Computed values

Ir(MeCp)(cod) adsorbed on Ir(211) precovered with 7.7 CO per nm², 1.82 nm² cell, cod: 1,5-cyclooctadiene / optB88-vdW//rev-vdW-DF2 (remark: the same calculation in rev-vdW-DF2 missed its lab check on clean surfaces) / adsorption energy (negative values indicate binding): -1.41 eV
CH₃ adsorbed on Al-terminated RuAl(100) precovered with 3.1 (Cp) per nm², slab area 1.61 × 10⁻¹⁴ cm² per cell / rev-vdW-DF2 (remark: this method missed its lab check on clean surfaces) / adsorption energy (negative values indicate binding): -2.01 eV
GaN(0001), with three Cl for every four top Ga atoms, ligand transfer Cl* + Hhfac → hfac* + HCl, which hands hfac to a top Ga atom (originally bonded to 3 N and 2 Cl), 1.05 nm² cell / HSE06-D3(BJ)//r2SCAN+rVV10 (remark: r2SCAN+rVV10 missed its lab check on barriers; a higher saddle may lie on the way; a lower path may exist; other bonds change too; the polar slab has an unscreened field) / transition-state energy relative to the adsorbed products: 0.35 eV
ordered Ga₀.₅Al₀.₅Sb [P-4m2], platinum-for-aluminum substitution (PtAl), ordered alloy / DD-RSH-CAM (remark: spin-orbit coupling matters here, and is left out; may be too deep; less sure for a partly filled d or f shell) / (0/−1) thermodynamic transition level above the valence band edge: 0.47 eV / (0/−1) thermodynamic transition level below the conduction band edge: 0.69 eV
proton forming a bond with one N atom in the 180° (21-30) domain wall of wurtzite-structured AlN, IDB* domain wall, kink-to-kink distance 2½ cells, step carried by the kinks already present, charge state q = +1, planar defect density of 1 per 123 Å² of wall / r2SCAN+rVV10 (remark: not checked against measurements) / ΔE‡ for motion of the undefected domain wall, same area of wall: 1.518 eV
InAl3P4 [P-43m], Na on In's site, an ordered alloy / G₀W₀@r2SCAN + r2SCAN relaxation energies (remark: the host's gap may be too narrow; not converged with the cell's size; not checked against measurements) / (−1/−2) thermodynamic transition level above the valence band edge: 1.15 eV
MoO₂Cl₂ precursor or reactant on an unpassivated monoclinic ZrO₂(001) surface, coverage 0.93 per nm², reacted: split into MoO2Cl (on O and Zr) and Cl (on Zr), 1 Mo-Cl bond opened / r2SCAN+rVV10 (remark: not checked against measurements; the surface is metastable, as it has a lower form; other products may be lower) / E_ads for reactive adsorption from the gas phase (negative if exothermic): -3.87 eV
Mo interstitial in a-Ge₂As₃Se₅, in charge state 0, mean value across supercells / r2SCAN (remark: a learned potential made the glass; the guest binds to a flaw of the glass in some cells) / QTAIM charge of Mo at the start of migration: 1.11 e / net spin moment at the initial site of the migration path: 1 Bohr magnetons / first-neighbor distance of Mo at the starting point of the migration path: 2.51 Å / host strain energy at the start of the migration path: 3.59 eV
interstitial H near the orthorhombic HfO₂(100)/amorphous SiO₂ interface, 6.1 Å into the orthorhombic HfO2 from interface 2, bonded to 1 O at charge +1, bonded to 2 Hf at charge -1, Fermi level at the VBM of orthorhombic HfO2, against H2 molecules / HSE06 (remark: one site in one model; not checked against measurements) / E_f (q = -1): 5.18 eV
pristine Cu(100), adsorbed product of the step NH3 → NH2* + H* (NH3 dissociates at a bond to H), θ = 0.99 nm⁻² / r2SCAN on r2SCAN+rVV10 geometries (remark: the product may have lower forms) / work function with the adsorbate present: 4.31 eV
amorphous In-Ga-Zn-O (In:Ga:Zn = 1:4:1), O atom (bonded to 2 Ga and 2 Zn; to 2 Ga and 1 Zn without the defect; 3.29 Å from the defect) at an O vacancy (charge +2; the missing O was bonded to 1 Ga and 2 Zn; nearest metals Ga at 2.2 Å, Zn at 2.4 Å, Zn at 2.6 Å, Ga at 3.2 Å and Ga at 3.5 Å) / HSE06 on r2SCAN geometries (remark: such values missed their lab check; a learned potential made the glass; includes a lasting rearrangement of the glass; the sign means little, as η is near 1) / ¹⁷O quadrupolar coupling constant C_Q: -4.10 MHz
single iridium adatom on titanium (0001) subjected to 3% in-plane biaxial compression / RPBE (remark: not checked against measurements; probably depends on the cell's size; the program warned about an electronic state; the clean slab's structure differs between functionals) / hopping diffusion barrier E_hop along the lowest-barrier direction: 0.305 eV
aqueous cleavage of the Ga-O bond of Ga(OH)2(H2O)-OIn(OH)2(H2O) (a cluster model of an oxide of In, Ga, Zn or Sn, such as IGZO or ITO) by F⁻, 3 added explicit waters, c(etchant) = 1 mol/L, via initial addition of the new group to the metal / PBE0-D3(BJ)/SMD//B3LYP-D4 (remark: this method missed its lab check; includes the metal's uptake of water; the metal may hold too few waters; forms with a further bridge, which can be much lower, were left out) / Gibbs free energy of association of the separated reactants into the reactant complex at 25 °C: -25.0 kJ/mol / Gibbs energy of activation Δ‡G for TS1 measured from the isolated reactants (formation of the Ga-F bond, 25 °C): 1.7 kJ/mol / ΔG of the intermediate vs. separated reactants (bond intact, new ligand other than H2O on the metal, 25 °C): -16.1 kJ/mol / G(TS2) − G(separated reactants) for the Ga–O bond-breaking step at 25 °C: 4.4 kJ/mol
fluorinated anatase TiO2(101), with 10.3 F per nm², reaction Ti(HCOO)2* + F* + HCOOH(g) → Ti(HCOO)3* + HF(g) at a top Ti atom (originally bonded to 4 O and 2 F), 1.16 nm² cell / ωB97M-V//r2SCAN+rVV10 (remark: not checked against measurements) / reaction energy of the ligand's uptake: 0.44 eV
homogeneous gas reaction in which SiBr₄ and BCl₃ swap ligands to yield SiBr₃Cl and BBrCl₂ / r2SCAN-D4//ωB97X-D3(BJ) (remark: not checked against measurements) / enthalpy barrier at 298 K with respect to the free reactants on the singlet potential energy surface: 138.1 kJ/mol
gaseous InMe2(acac), name: (acetylacetonato)dimethylindium / G0W0@ωB97X-D3(BJ)//ωB97X-D3(BJ) / E_B of occupied level 1 (numbered from the HOMO, degenerate levels grouped): 8.6 eV